First-principles data

* Mg₂Al₂Se₅ (space group P3̄m1, no. 164), Mg vacancy (V_{Mg}): HSE (-/2-) CTL above the VBM 0.77 eV, (-/2-) CTL below the CBM 1.36 eV
* CaZnOS (space group P63mc), S vacancy: HSE (2+/0) CTL above the VBM 1.69 eV, (2+/0) CTL below the CBM 2.35 eV, (0/-) CTL above the VBM 3.62 eV, (0/-) CTL below the CBM 0.42 eV, (-/2-) CTL above the VBM 4.03 eV, (-/2-) CTL below the CBM 0.01 eV
* HTeO3 (space group Pna21), H vacancy, site 4a at 0.25 0.39 0.2: HSE (remark: From another starting structure this defect rearranged the whole cell, so a lower form exists, its energies are upper limits, and its levels may be wrong) (+/0) CTL above the VBM 0.70 eV, (+/0) CTL below the CBM 3.27 eV, (0/-) CTL above the VBM 0.80 eV, (0/-) CTL below the CBM 3.16 eV
* Ca₂AuSb (space group Fm3̄m, no. 225), substitutional Te impurity at the Sb site (Te_{Sb}): HSE (+/0) CTL above the VBM 0.36 eV, (+/0) CTL below the CBM 0.00 eV
* Al₃BC₃ (space group P6₃cm, no. 185), substitutional Be impurity at the B site (Be_{B}), 4b site (1/3, 2/3, 0.26): r2SCAN with HSE06 band edges (0/-) CTL above the VBM 0.16 eV, (0/-) CTL below the CBM 2.42 eV
* ordered Hf₀.₈₇₅Zr₀.₁₂₅O₂ (space group P1̄, no. 2), substitutional Al impurity at the Zr site (Al_{Zr}): HSE (+/-) CTL above the VBM 0.95 eV, (+/-) CTL below the CBM 4.63 eV
* BaNb₂O₆ (space group Pbam, no. 55), Ba vacancy (V_{Ba}): HSE (2+/+) CTL above the VBM 0.68 eV, (2+/+) CTL below the CBM 3.40 eV
* ZnInGaO₄ (space group Cmcm, no. 63), substitutional Al impurity at the Zn site (Al_{Zn}): HSE (+/0) CTL above the VBM 2.72 eV, (+/0) CTL below the CBM 0.02 eV
* In2AsP (space group I-42d), Mg on In's site: r2SCAN+rVV10 with HSE06 band edges (0/-) CTL above the VBM 0.03 eV, (0/-) CTL below the CBM 0.88 eV
* CuBSe2 (space group Pna21), interstitial Se: HSE (remark: further charges may be stable) (0/2-) CTL above the VBM 1.95 eV, (0/2-) CTL below the CBM 0.65 eV
* CaCo₂O₄ (space group Pnma, no. 62), substitutional Cl impurity at the O site (Cl_{O}), 4c site (0.3, 0.25, 0.85): r2SCAN with HSE06 band edges (remark: further charges may be stable) (+/0) CTL above the VBM 2.42 eV, (+/0) CTL below the CBM 1.13 eV
* bixbyite In2O3 (space group Ia-3), Ti on In's site next to Zn on In's site: PBE0 (+/0) CTL above the VBM 0.97 eV
* Nb₂O₂(SO₄)₃ (space group Pna2₁, no. 33), substitutional Cl impurity at the O site (Cl_{O}), 4a site at (0.12, 0.65, 0.23): HSE (remark: further charges may be stable) (+/0) CTL above the VBM 3.23 eV, (+/0) CTL below the CBM 1.52 eV
* epsilon-Bi₂O₃, O vacancy (V_{O}), 4c site (0.25, 0.25, 0.49): HSE (2+/0) CTL above the VBM 2.55 eV, (2+/0) CTL below the CBM 0.72 eV, (0/2-) CTL above the VBM 3.22 eV, (0/2-) CTL below the CBM 0.05 eV
* Sb₂S₃ (space group P1̄, no. 2), substitutional Mg impurity at the Sb site (Mg_{Sb}), Wyckoff 2i, at 0.39 0.37 0.83 in direct coordinates: r2SCAN+rVV10 with HSE06 band edges (+/-) CTL above the VBM 0.83 eV, (+/-) CTL below the CBM 1.61 eV
* HgZnS2 (space group Cm), F on S's site, site 2a at 0.67 0 0.52: r2SCAN with HSE06 band edges (+/-) CTL above the VBM 1.29 eV, (+/-) CTL below the CBM 0.23 eV
* spinel ZnIn₂O₄, Zn self-interstitial (Znᵢ): r2SCAN with HSE06 band edges (remark: further charges may be stable) (2+/+) CTL above the VBM 2.84 eV, (2+/+) CTL below the CBM 0.11 eV, (+/0) CTL above the VBM 2.92 eV, (+/0) CTL below the CBM 0.03 eV
* Pb₃ZrTi₂O₉ (space group Cm, no. 8), Pb-on-Zr antisite defect (Pb_{Zr}): r2SCAN with HSE06 band edges (0/2-) CTL above the VBM 1.77 eV, (0/2-) CTL below the CBM 1.61 eV
* tetradymite (Bi₂Te₂S), H interstitial (Hᵢ): DD-RSH-CAM (+/0) CTL above the VBM 0.65 eV, (+/0) CTL below the CBM 0.00 eV
* PtS2 (space group R-3m), F on S's site: HSE (+/0) CTL above the VBM 1.00 eV, (+/0) CTL below the CBM 0.76 eV, (0/-) CTL above the VBM 1.64 eV, (0/-) CTL below the CBM 0.12 eV
* ZnCN2 (space group I-42d), Cr on Zn's site: r2SCAN with HSE06 band edges (-/2-) CTL above the VBM 4.56 eV, (-/2-) CTL below the CBM 0.34 eV
* AgCd₂GaSe₄ (space group I4̄2m, no. 121), Ga-on-Cd antisite defect (Ga_{Cd}): HSE (+/0) CTL above the VBM 1.43 eV, (+/0) CTL below the CBM 0.01 eV
* ordered Sr₀.₇₅Ca₀.₂₅HfO₃ (space group Pm, no. 6), substitutional Fe impurity at the Hf site (Fe_{Hf}), 2c site (0.49, 0.25, 0.97): HSE (-/2-) CTL above the VBM 3.81 eV, (-/2-) CTL below the CBM 2.10 eV
* ordered Hf₀.₅Zr₀.₅O₂ (space group Pc, no. 7), substitutional Mg impurity at the Hf site complexed with a substitutional Sc impurity at the Hf site (Mg_{Hf}–Sc_{Hf}), compositionally ordered alloy: HSE (remark: the host may rearrange around Mg_Hf–Sc_Hf(+2); the host may rearrange around Mg_Hf–Sc_Hf(+1)) (2+/+) CTL above the VBM 0.50 eV, (2+/+) CTL below the CBM 5.08 eV